InGaZnO4 with an amorphous structure, nearest metal to an H on metal at interstitial H (charge -1) by LAK ΔSCF on r2SCAN geometries (remark: not checked against measurements; a learned potential made the glass; some sites include a lasting rearrangement of the glass; most sites probably have a lower form) => In 3d binding energy shift scatter (1σ, 17 sites where the selected atom is In) 0.22 eV, Zn 2p binding energy shift scatter (1σ, 31 sites where the selected atom is Zn) 0.25 eV
Mo((CH3)3CN)2(N(CH3)2)2 adsorbed on Si-terminated tetragonal MoSi2(112) precovered with 4.8 CH3 per nm², lateral cell area: 1.65 nm² by optB88-vdW//rev-vdW-DF2 (remark: a rough estimate, and no saddle; the path's top lies elsewhere) => energy cost of forcing the molecule through the layer, with respect to the gas 2.71 eV
interstitial O near the SiO2/4H-SiC interfaces on both polar faces, 0.3 Å into the 4H-SiC from interface 1, the Si face, (0001), of 4H-SiC against SiO2, bonded to 1 C + 1 Si at charge 0, bonded to 2 Si at charge -2, Fermi level at the VBM of 4H-SiC, against O2 molecules by hybrid DFT (HSE06) (remark: one site in one model; not checked against measurements) => defect formation energy in charge state 0 -0.71 eV
a 5-atom Sn cluster on α-cristobalite SiO2(101) with 2.4 OSiMe3 and 2.4 OH per nm², unreacted with the surface by r2SCAN+rVV10 (remark: this method missed its lab check; may include a change of the surface itself; the flat form isn't level) => E_upright/heaped − E_flat -0.66 eV
H-capped Si0.5Ge0.5(100)-(2×1) surface (one H per dimer atom) to which 0.8 O per nm² have been added, recoil ejection of SiH from the surface, kick along the outward normal to the group SiH as a whole, which has 1 Si-Si, 1 Si-Ge and 1 Si-O bonds to the surface and whose Si lies 1.38 Å below the highest atom, 1.22 nm² cell at 0 K, one trajectory after a recoil of 11.85 eV by r2SCAN molecular dynamics => sum of the sphere-projected local magnetic moments on the SiH at 6.12 fs 0.00 μB, sum of the sphere-projected local magnetic moments on the SiH at 12.2 fs 0.00 μB, sum of the sphere-projected local magnetic moments on the SiH at 20.71 fs 0.19 μB, sum of the sphere-projected local magnetic moments on the SiH at 29.8 fs 0.08 μB, sum of the sphere-projected local magnetic moments on the SiH at 42.01 fs 0.09 μB, sum of the sphere-projected local magnetic moments on the SiH at 57.04 fs 0.20 μB
fluorinated monoclinic HfO2(-111), with 18.3 F per nm², O atom (bonded to C, and to Hf of the surface) of intact adsorbed CF3COOH, coverage 0.76 per nm² by r2SCAN+rVV10 (remark: the surface is metastable, as it has a lower form; a bond of the surface opens) => r(O-C) 1.23 Å, distance from adsorbate O to the bonded surface Hf atom 2.24 Å, height h above the top non-H atom of the adsorbate-free slab 0.0 Å
reaction Al(CH3CH(CH2)CH3)2Cl* → Al(CH3CH(CH2)CH3)Cl* + CH3CH(CH2)CH3* on Al/Cu-terminated η2-CuAl(001) (axes b < c < a) by harmonic transition-state theory on RPBE//rev-vdW-DF2 (remark: no saddle was found on the path) => log10 of the forward rate constant in s⁻¹ at 200 °C 13.0, log10 of the forward rate constant in s⁻¹ at 300 °C 13.1, log10 of the forward rate constant in s⁻¹ at 400 °C 13.1, log10 of the backward rate constant in site⁻¹ s⁻¹ at 300 °C and unit coverages 8.5, log10 of the reactive sticking probability at 300 °C -3.0
IrAl in Pm-3m, Hf migration by the vacancy mechanism, starting from Hf on Ir's site and a vacancy of Ir, whose lowest pair has Hf moved to Al's site by RPBE on r2SCAN geometries (remark: the same calculation in r2SCAN missed its lab check; may not be converged with the cell's size; an upper bound) => Q at fixed vacancy concentration 3.44 eV
reaction Si2Cl6* → SiCl2SiCl3* + Cl* on Si-terminated NiSi2(111) precovered with 5.2 CH2CHCH2 per nm², lateral cell area: 1.15 nm² by rev-vdW-DF2 (remark: this method missed its lab check on clean surfaces' barriers; the surface itself rearranges; the layer has a lower arrangement that the search missed; the search may have missed a lower arrangement of the layer; the barrier may be too low, as DFT didn't follow the whole path) => activation energy (E_a) relative to the adsorbed reactant state 2.09 eV
transition state of the gas-phase protolysis MoHCp2F + HF → MoCp2F2 + H2, on the S = 0 spin surface by ωB97X-D3(BJ) => Mo···H separation in the bond undergoing cleavage 2.34 Å, Mayer bond index of the breaking Mo···H bond 0.24, H···F separation in the bond undergoing cleavage 1.59 Å, Mayer bond index of the breaking H···F bond 0.09, Mo-F distance (forming bond) 2.62 Å, Mayer bond order of the forming Mo-F bond 0.32
Rh(100) with adsorbed NHNH by rev-vdW-DF2 => nearest-neighbour N_ads–Rh_surf distance 2.06 Å, length of the N–H bond in the adsorbed state 1.03 Å, nitrogen–nitrogen bond length in the adsorbate 1.41 Å
amorphous indium zinc oxide with an atomic In:Zn ratio of 2:1, mean spectrum of 8 random O atoms, melt-quench model no. 8, without defects, 1 eV smearing, energy calibration from the experimental ZnO peak position by r2SCAN with a full core hole (remark: such values missed their lab check; a learned potential made the glass) => oxygen K-edge photoabsorption onset (defined by σ reaching 0.25 Mb) 531.59 eV, centre of gravity of the oxygen K-edge X-ray absorption spectrum over 528–548 eV 538.34 eV, E_peak (O K-edge XAS, peak 1 of 2) 533.4 eV, energy of the 2nd of 2 peaks in the O K-edge XANES 536.8 eV
GaN (gallium nitride), Cd substituting for Ga paired with Mg substituting for Ga, charge -1, spin 1/2, about Cs symmetry, nucleus: N with 3 Ga at 1.90 to 1.93 Å and 1 Cd at 2.15 Å, 3.49 Å from the atom with the most spin, mean of 2 alike by PBEsol on HSE06 geometries => ¹⁴N isotropic hyperfine coupling constant 1.98 MHz, dipolar hyperfine coupling T of ¹⁴N (A∥ = A_iso + 2T) 3.53 MHz, ¹⁴N NQCC -0.61 MHz, Voronoi spin population of the atom 0.070 electrons
Ca at the Σ5 (210)/[001] symmetric tilt GB in body-centred cubic Mo, Γ = 1/0.89 atoms/nm² by RPBE (remark: only its sign in r2SCAN was checked against measurements) => Rice-Wang change in work of separation per solute atom, solute at its most stable site on either fracture surface (negative if embrittling) -3.03 eV
B adsorbed on W(100), most favorable site, 1.2 B atoms nm⁻² by rev-vdW-DF2 => lowest of the three B normal-mode frequencies in a rigid host 526 cm^-1, middle of the three vibrational frequencies of B (host atoms fixed) 527 cm^-1, largest of the three boron vibration frequencies in the rigid-lattice approximation 547 cm^-1
pristine (111) facet of Pt, ordered monolayer of the phosphonic acid C7H9O3P (R-PO(OH)2 → RPO3H* + ½ H2, R = benzyl), grafting density 3.75 molecules/nm², 1 per simulation cell by r2SCAN+rVV10 on rev-vdW-DF2 geometries (remark: not checked against measurements) => surface work function prior to functionalisation 5.85 eV
the reaction BH3* → BH2* + H* on Ru(10-15) precovered with 2.4 Me-amd per nm², 1.69 nm² cell, Me-amd: N,N'-dimethylacetamidinate by r2SCAN+rVV10//rev-vdW-DF2 (remark: the same calculation in rev-vdW-DF2 missed its lab check on clean surfaces' barriers) => activation energy (E_a) relative to the adsorbed reactant state 0.12 eV, transition-state energy relative to the separately adsorbed products 0.56 eV
AlN:Y (8.33 cat%), layered hexagonal structure with the layers fixed flat, film constrained in plane to the (0001) net of the wurtzite phase, equibiaxial strain +3%, alloy modeled by one Al44Y4N48 SQS by r2SCAN+rVV10 (remark: not checked against measurements) => unit-cell edge length a 3.261 Å, unit-cell parameter c 4.358 Å
missing oxygen atom with 2 added fluorine atoms near the interface of o-HfO2(100) on a-SiO2, at a depth of 0.7 Å in orthorhombic HfO2, measured from interface 1 by hybrid DFT (HSE06) (remark: one site in one model; includes a wider rearrangement of the stack; this method missed its lab check) => E(+1/0) − E_v, orthorhombic HfO2 1.75 eV, E(0/-2) − E_v, orthorhombic HfO2 6.00 eV
In-Ga-Zn oxide (amorphous, 1:1:2 metal atomic ratio), O atom (neighbours Zn at 1.86 Å (which has 3 O), Ga at 1.87 Å (4 O), Ga at 1.89 Å (4 O); 3.33 Å from the defect) at an O vacancy (charge +2; the missing O was bonded to 2 In and 1 Ga; nearest metals In at 2.3 Å, In at 2.3 Å, Ga at 3.2 Å, Ga at 3.3 Å and Ga at 3.3 Å) by r2SCAN ΔSCF (remark: not checked against measurements; a learned potential made the glass; includes a lasting rearrangement of the glass; without the cell's charged background, about 0.2 eV higher per unit of positive charge) => ΔE_B(O 1s) with respect to the pristine-film O average 0.97 eV
vapor-phase conversion of TaH2I3 and BH3 into TaH3I2 and BH2I by exchange of ligands by PBE0-D3(BJ)//ωB97X-D3(BJ) (remark: not checked against measurements) => reaction enthalpy ΔH_r (298 K) 80.1 kJ mol⁻¹
bare MgO(100) surface, ordered monolayer of the amine C12H27N (R-NH2 → RNH2*, R = dodecyl), grafting density 3.79 molecules/nm², 1 per simulation cell by optB88-vdW on rev-vdW-DF2 geometries (remark: this kind of calculation missed its lab check; such changes were mostly too negative) => work function shift ΔΦ on coating (vacuum-level step, excluding band bending) -1.33 eV
2H-WSe2 in P63/mmc, no. 194, Cl substituting for Se, total magnetic moment 0 μB for q = +1 and 1 μB for q = 0 by HISS (remark: this method missed its lab check) => (+1/0) CTL above the VBM 1.17 eV, (+1/0) CTL below the CBM 0.36 eV
In-Ga-Zn oxide (amorphous, 1:4:1 metal atomic ratio), O atom (neighbours Ga at 1.80 Å (which has 4 O), Ga at 2.03 Å (3 O), In at 2.11 Å (5 O); 3.17 Å from the defect) at an O vacancy (charge 0; the missing O was bonded to 1 In and 3 Ga; nearest metals Ga at 1.5 Å, Ga at 2.0 Å, Ga at 2.4 Å, In at 2.5 Å and Ga at 3.2 Å) by HSE06 on r2SCAN geometries (remark: such values missed their lab check; a learned potential made the glass) => C_Q(¹⁷O) 5.63 MHz, quadrupole asymmetry parameter η 0.29